First-principles data

With DFT-PBEsol, we obtain for Sr4TeSe3 [P4/mmm, No. 123] (remark: doubtful) a CBM effective mass of 0.34 m0.